| Formula | Space group | System | Theory | Remark | Result |
|---|---|---|---|---|---|
| intermediate in the gas-phase formation of Nb(C2H5)I4 and Al(C2H5)2I from NbI5 and Al(C2H5)3 via ligand exchange | - | S = 0, new bonds formed and old bonds not yet broken | PW6B95-D3(BJ)//ωB97X-D3(BJ) | not checked against measurements | enthalpy at 298 K with respect to the infinitely separated reactants -79.0 kJ/mol |
| aqueous cleavage of the Ge-Ge bond of Ge(OH)2-Ge on an edge of a ten-atom cage cut from germanium and capped with H, as on a (100) face (a cluster model of germanium) by water | - | in neat water with 3 additional explicit waters, direct route without adduct formation | ωB97M-V/SMD//B3LYP-D4 | this method missed its lab check; the change with temperature is unreliable; rough, as its top isn't a saddle; ωB97M-V's barriers for Ge and SiGe are far above those from measured etch rates | overall free-energy barrier ΔG‡ (80 °C, largest climb from the reactants or any earlier minimum) 139.2 kJ/mol; base-10 logarithm of the per-bond Eyring rate (s⁻¹) in neat water at 80 °C -7.7; overall free-energy barrier ΔG‡ (160 °C, largest climb from the reactants or any earlier minimum) 153.3 kJ/mol; base-10 logarithm of the per-bond Eyring rate (s⁻¹) in neat water at 160 °C -5.5 |
| HfO2 on GaN(0001) | - | Hf atom (bonded to 5 O at 1.90 to 2.23 Å and 1 Ga at 2.96 Å; 1.9 Å from the defect's centre; 1.9 Å into the amorphous HfO2 from the interface at the Ga face (0001) of GaN) at an O vacancy (charge 0; 2.5 Å into the amorphous HfO2 from the interface at the Ga face (0001) of GaN) in a stack | r2SCAN ΔSCF on HSE06 geometries | atoms' shifts narrowly missed their lab check; one small model of the interface; atoms move off their sites; the frozen core made Hf's shifts 21% too large in test molecules | Hf 4f core-level shift with respect to the mean binding energy in the interior of a-HfO2 without the defect -0.38 eV |
| orthorhombic Hf0.5Zr0.5O2(100) on amorphous SiO2 | - | O atom (bonded to 3 Si at 1.80 to 1.86 Å; 4.7 Å from the defect's centre; 4.7 Å into the amorphous SiO2 from the other interface) at an O vacancy (charge +2; 4.6 Å into the amorphous SiO2 from the interface) in a stack | PBEsol ΔSCF on HSE06 geometries | atoms' shifts narrowly missed their lab check; one small model of the interface; the alloy is an ordered stand-in; atoms move off their sites; includes this model's interface dipole; not converged with the cell's size | O 1s core-level binding-energy shift relative to the mean line inside the defect-free orthorhombic Hf0.5Zr0.5O2 4.24 eV; initial-state effect on the O 1s core-level shift relative to the mean O 1s line of defect-free orthorhombic Hf0.5Zr0.5O2 3.14 eV |
| In-Zn-O in the amorphous phase (In:Zn at. ratio 1:3) | - | O atom (bonded to 2 In and 2 Zn at 2.10 to 2.20 Å), sample 5, generated by quenching, no defect introduced | LAK on r2SCAN geometries | such values missed their lab check; a learned potential made the glass | C_Q (e²qQ/h) of ¹⁷O 3.09 MHz |
| Al2Sc intermetallic | Fd-3m, no. 227 | free-standing [110] nanowire (d = 0.8 nm), 15 atoms per unit cell, composition Al10Sc5 | RPBE on rescaled r2SCAN geometries | not checked against measurements | energy per atom relative to the bulk crystal at 0 K 0.810 eV per atom; excess energy normalized by the nominal surface area at 0 K 1.41 J/m² |
| initially bare diamond(100), with symmetric dimers (2×1), after adsorbing 7.9 HF per nm² | - | removal of one surface atom as CF4(g), 1.01 nm² cell | r2SCAN+rVV10 | not checked against measurements; an upper bound; r2SCAN+rVV10's magnetism here may be an artefact | lowest removal energy found among the sites, with any ligands supplied by the surface 8.37 eV |
| wurtzite AlN with B on 12.5% of the cation sites and Gd on 12.5% of the cation sites | - | stress-free, one quasi-random Al36B6Gd6N48 cell, uniform polarization reversal through the layered hexagonal structure | HSE06 on r2SCAN+rVV10 geometries | not checked against measurements | ΔE_sw (switching barrier) 289.0 meV per formula unit |